{"compound": "tetragonal Zr₅Rh₄Cu", "space_group": "P4/mmm", "system": "(110) face, t_film = 9.3 Å", "method": "r2SCAN+SOC", "vacuum work function [eV]": 3.82}
{"compound": "monoclinic Cs₃Tl₂GaO₆", "space_group": "C2/m", "method": "rMS-RPBEl", "mean atomic volume [Å3/atom]": 17.8}
{"compound": "Al3GaSe2S2Te2", "space_group": "P1", "method": "MS-PBEl", "remark": "doubtful: it includes the strain energy of another functional's geometry", "ΔE_mix vs. Cc Ga₂SeSTe and Cc Al₂SeSTe [meV atom⁻¹]": 4.223}
{"compound": "rhombohedral dibismuth triselenide", "space_group": "R3̄c", "system": "(0001) face, t_film = 13.0 Å", "method": "DFT-LDA", "electron affinity χ [eV]": 4.23}
{"compound": "monoclinic LiLaC₂O₆", "space_group": "C2/c", "system": "Oᵢ (q = 0), 40-atom host supercell, chemical potentials taken from the elemental phases", "method": "r2SCAN+rVV10", "defect formation enthalpy ΔH_f [eV]": 1.67}
{"compound": "trigonal ZrTiNb₂N₄", "space_group": "P3m1", "system": "P_N (next to 3 Nb and 3 Ti), sublattice concentration 1/16", "method": "SevenNet-0 (machine-learned potential)", "energy of substitution [eV]": 1.74}
{"compound": "Sr2MgZnBi4", "space_group": "I-4m2", "system": "(100) surface, 11.4 Å film", "method": "HISS", "theoretical band-gap energy [eV]": 0.00}
{"compound": "SbP5", "space_group": "P21/m", "method": "DFT (PBEsol)", "B_0 [GPa]": 50}
{"compound": "hexagonal Ca₃As₂P", "space_group": "P6̄2m", "system": "La_Ca (site 2 of 2), sublattice concentration 1/18", "method": "HSE06 hybrid DFT", "theoretical occupied-unoccupied gap [eV]": 0.000}
{"compound": "Ca2Pd3Zn", "space_group": "R-3m", "method": "LAK", "near-Fermi-level density of states (DOS, window half-width ≈ 0.4 eV) [states/eV per atom]": 0.329}
{"compound": "tetragonal Fe₃CoPt₄", "space_group": "P4/mmm", "system": "(110) face, t_film = 5.7 Å", "method": "DFT (PBEsol)", "vacuum work function [eV]": 5.14}
{"compound": "MgCd2ZnTe4", "space_group": "P-42m", "method": "DFT-LDA", "theoretical band-gap energy [eV]": 0.90}
{"compound": "tetragonal Mg₄Rh₃Cu", "space_group": "I4/mmm", "system": "(100) face, t_film = 4.4 Å", "method": "r2SCAN+rVV10", "remark": "doubtful: it includes the strain energy of another functional's geometry", "surface energy γ [J m⁻²]": 1.62}
{"compound": "cubic Hf₆Al₂N", "space_group": "Fm3̄m", "system": "(111) face, t_film = 20.1 Å", "method": "r2SCAN meta-GGA", "near-Fermi-level density of states (DOS, window half-width ≈ 0.2 eV) [states/eV per atom]": 0.894}
{"compound": "orthorhombic CaZnAl", "space_group": "Imm2", "method": "r2SCAN+D4", "theoretical band-gap energy [eV]": 0.00}
{"compound": "triclinic Pb₇SnSe₃Te₅", "space_group": "P1", "system": "Va_Pb (q = 0) (site 6 of 7), 32-atom host supercell, chemical potentials taken from the elemental phases", "method": "DFT (PBEsol)", "defect formation enthalpy ΔH_f [eV]": 1.71}